Simulation summary

Q: What does PBEsol give for Cu4Al4S4TeSe3 (space group Pm)?
A: The ΔE_mix vs. Ama2 CuAlSTe and Ama2 CuAlSSe is 10.87 meV/atom.

Task: estimate the PBEsol result for Cu4Al4S4Te3Se (space group Pm).
Answer: ΔE_mix vs. Ama2 CuAlSTe and Ama2 CuAlSSe -1.382 meV/atom